DFT results

Crystal & Symmetry & Case & Theory & Remark & Result \\
\hline
ZrO$_2$ (zirconium oxide) & Pca2$_1$, orthorhombic & polar o-phase (b < c < a setting), (001)[010] shear, remaining stresses relaxed & r²SCAN & on a k-mesh that may miss the band edges & calculated band-gap energy under 0% shear deformation 4.39 eV; calculated band-gap energy under 1.4% shear deformation 4.39 eV; calculated band-gap energy under 3.5% shear deformation 4.35 eV; calculated band-gap energy under 5.2% shear deformation 4.31 eV; calculated band-gap energy under 6.1% shear deformation 4.29 eV; calculated band-gap energy under 7% shear deformation 4.26 eV \\
AlN & P63mc & cleavage through a sheet of C on Al sites in the (10-10) plane, wurtzite structure, 1.62 C per nm² or 1 per 4 primitive cells of the plane, neutral cell, cut between atomic planes 1.79 Å apart, with Al and N outermost on both sides & r²SCAN & on a k-mesh that may miss the band edges & calculated E$_g$ (rigid opening δ = 2.2 Å) 1.19 eV \\
SrO & Fm-3m & cleavage on the (211) plane, cut between atomic planes 1.05 Å apart, with Sr and O outermost on both sides & r²SCAN & on a k-mesh that may miss the band edges & calculated band gap at large rigid separation 0.14 eV \\
Ge (germanium) & Fd$\bar{3}$m, cubic & ordered Si-for-Ge substitution (1 per 32 Ge sites), electrically neutral I$\bar{4}$3m cell of Ge$_{31}$Si, tensile test along [111], fully relaxed apart from the imposed strain & HSE06 on r²SCAN geometries & on a coarse k-mesh that may miss the band edges & bandgap between the highest occupied and lowest unoccupied states at the maximum of the r2SCAN stress–strain curve (zero if the guest species contributes free carriers) 0.00 eV \\
GeTe (germanium monotelluride) & R3m, rhombohedral & polar rhombohedral phase, uniaxial tensile stress along [2$\bar{1}$$\bar{1}$3], lateral stresses relaxed & r²SCAN & on a k-mesh that may miss the band edges & calculated E$_g$ at 0% strain in tension 0.59 eV; calculated E$_g$ at 1% strain in tension 0.58 eV; calculated E$_g$ at 2.5% strain in tension 0.55 eV; calculated E$_g$ at 5% strain in tension 0.50 eV; calculated E$_g$ at 7.5% strain in tension 0.40 eV; calculated E$_g$ at 8.8% strain in tension 0.35 eV \\
InP & F-43m & ordered alloy with Al on 1 of 8 In sites, neutral In7AlP8 cell of symmetry F-43m, in tension along [111], other stresses relaxed & HSE06 on r²SCAN geometries & on a coarse k-mesh that may miss the band edges & bandgap between the highest occupied and lowest unoccupied states at the maximum of the r2SCAN stress–strain curve (zero if the guest species contributes free carriers) 0.32 eV \\
AlAs (aluminium arsenide) & F$\bar{4}$3m, cubic & compressive loading in the [111] direction, uniaxial stress state & r²SCAN & on a k-mesh that may miss the band edges; past the first instability in r2SCAN & calculated E$_{gap}$ (compressive strain = 20%) 0.00 eV; calculated E$_{gap}$ (compressive strain = 22%) 0.00 eV; calculated E$_{gap}$ (compressive strain = 23.1%) 0.00 eV; calculated E$_{gap}$ (compressive strain = 24%) 0.00 eV; calculated E$_{gap}$ (compressive strain = 25%) 0.00 eV; calculated E$_{gap}$ (compressive strain = 26%) 0.00 eV \\
BaZrO$_3$ (BZO) & Pm$\bar{3}$m, cubic & mode I cleavage on (100), perovskite (cubic), layer spacing 2.10 Å at the cut, mixed Zr–O and Ba–O terminations on the two sides & r²SCAN & on a k-mesh that may miss the band edges & calculated E$_g$ (rigid opening δ = 1.4 Å) 3.13 eV; calculated E$_g$ (rigid opening δ = 1.9 Å) 3.07 eV; calculated E$_g$ (rigid opening δ = 2.6 Å) 2.94 eV; calculated E$_g$ (rigid opening δ = 3.6 Å) 2.83 eV \\